Simulation summary

the gas-phase oxidative addition Rh(EtCp)(CO) + CH4 → RhH(EtCp)(CH3)(CO) was studied in transition-state theory with Eckart tunneling on ωB97M-V//ωB97X-D3(BJ) (remark: this method missed its lab check on rates; overstated, as the saddle lies below the reactants; may be far slower at low pressure), where its log10 of the reaction probability per collision (100 °C, high-pressure limit) equals -1.3, its log10 of the reaction probability per collision (200 °C, high-pressure limit) equals -1.9, its log10 of the reaction probability per collision (300 °C, high-pressure limit) equals -2.2 and its log10 of the reaction probability per collision (400 °C, high-pressure limit) equals -2.5. antipolar orthorhombic (Pbca) HfO2 with Ca on 6.25% of the cation sites and Ta on 12.5% of the cation sites (stress-free, one quasi-random Hf26Ta4Ca2O64 cell) was studied in r2SCAN+rVV10, where its effective coordination number of O equals 3.3 and its mean bond length of O equals 2.120 Å.